First-principles data

Within HSE06 ΔSCF on r2SCAN+rVV10 geometries, a Hf atom (bonded to 3 N and 5 C, and to O of the surface) of intact adsorbed HfCp(NMe2)3 on amorphous HfO2 with 6.7 OH per nm² (coverage 0.84 per nm²) (remark: its lab check passed, but had no case like this; one small patch, and a learned potential made the glass; its calibration, in a metal, may not carry over; at best metastable, as a reacted form is lower; a bond of the surface opens; less sure for a transition metal in a compound) is found to have a core-level Hf 4f7/2 binding energy (from the vacuum level of the adsorbate-free surface, calibrated to one measured line) of 20.62 eV.